Calculated properties

barium gold selenide (BaAu2Se2) (I41/amd) / DFT-PBE / formation energy from the elements: -0.90 eV per atom
lithium manganese telluride (Li2Mn3Te4) (I-42m) / r2SCAN+rVV10 / formation energy from the elements: -0.68 eV per atom
Li2Te (P63/mmc) / r2SCAN+D4 / formation energy from the elements: -1.08 eV per atom [measured: Li2Te (Fm-3m): formation enthalpy -355.64 kJ/mol (298.15 K)]
KB3O5 (P1), no spin / r2SCAN+rVV10 / formation energy from the elements: -2.59 eV per atom [measured: K2B6O10 (phase not stated): formation enthalpy -1107.4 kcal/mol, or -2.6679 eV/atom (polycrystal, 298 K, solution calorimetry)]
Cu2CrF9 (P-3c1) / r2SCAN+U / formation energy from the elements: -2.15 eV per atom
hexagonal GaS / DFT-r2SCAN / formation energy from the elements: -0.78 eV per atom [measured: formation enthalpy -50 kcal/mol (298 K)]
Rh2BaB2C (I4/mmm) / DFT-PBE / formation energy from the elements: -0.20 eV per atom
copper chromium oxide (CuCr2O7) (Cmcm) / r2SCAN+U / formation energy from the elements: -1.43 eV per atom
lanthanum platinum oxide (LaPt2O4) (I41/a) / DFT-PBEsol / formation energy from the elements: -1.65 eV per atom
BeB2O4 (I-42d) / DFT-PBE / formation energy from the elements: -2.36 eV per atom
CrSbS8 (P1) / DFT-PBE / formation energy from the elements: -0.24 eV per atom
Pd-Tl-Al compound Pd6TlAl (P4/mmm) / DFT-r2SCAN / formation energy from the elements: -0.41 eV per atom
Mn-Ni-Al compound Mn3Ni4Al (P4/mmm) / DFT-r2SCAN / formation energy from the elements: -0.38 eV per atom
SiCl2F2 (Fdd2) / r2SCAN+rVV10 / formation energy from the elements: -2.43 eV per atom
silver copper fluoride (AgCuF4) (P-1) / DFT-r2SCAN / formation energy from the elements: -1.57 eV per atom
Fe-Co-Ir compound Fe11Co3Ir2 (Pm-3m) / DFT-r2SCAN / formation energy from the elements: -0.16 eV per atom
Ca-Au-Pb compound Ca2Au2Pb (P4/mbm) / DFT-r2SCAN / formation energy from the elements: -0.77 eV per atom
americium boride (AmB6) (Pm-3m) / DFT-PBE / formation energy from the elements: -0.43 eV per atom
lithium copper fluoride (LiCuF4) (P21/c) / r2SCAN+rVV10 / formation energy from the elements: -2.17 eV per atom
Ba3Pb2Al2O10 (P-3m1) / DFT-r2SCAN / formation energy from the elements: -2.37 eV per atom
lithium iron fluoride (LiFe2F6) (P21) / r2SCAN+U / formation energy from the elements: -2.73 eV per atom
MnF2·H2O (Amm2) / r2SCAN+U / formation energy from the elements: -2.02 eV per atom
manganese hafnium tantalum oxide (Mn2Hf3Ta2O13) (Cm) / DFT-PBE / formation energy from the elements: -2.81 eV per atom
gadolinium iron nickel silicide (GdFeNi5Si4) (Amm2) / DFT-r2SCAN / formation energy from the elements: -0.60 eV per atom